Calculated properties

Calculations on the band of the rock of CH3 bonded to N (the 3rd highest in wavenumber of 4 such; one mode per cell) at the reacting site after the step SiMe3(NMe2) → SiMe3* + NMe2* on clean low-quartz SiO2(0001) terminated by siloxane bridges (cell covering 1.4 square nanometres) with rev-vdW-DF2 (remark: such values missed their lab check in r2SCAN+rVV10; the product may have lower forms) yield a ν̃_harm of 1084 cm-1.